Computed values

Formula & System & Functional & Remark & Result \\
\hline
reaction RuCp2* → Ru(cyclo[CCHCHCHCH])(Cp)* + H* on Ru(0001) precovered with 10.1 H per nm² & 1.59 nm² cell & r2SCAN+rVV10//rev-vdW-DF2 & the same calculation in rev-vdW-DF2 missed its lab check on clean surfaces' barriers; the search may have missed a lower arrangement of the layer & reaction barrier measured from the adsorbed reactant 0.13 eV; ΔE$_a$,app (covered − clean), with gas-phase reference states 0.12 eV \\
ring cleavage of surface-bound cyclo[C(CH$_2$CH$_3$)(O)CCCHCHCH] to give the open-chain species CH$_3$CH$_2$C(O)CCCHCHCH* on Mo(321) & - & optB88-vdW//rev-vdW-DF2 & the same calculation in rev-vdW-DF2 missed its lab check & reaction barrier measured from the adsorbed reactant 0.41 eV \\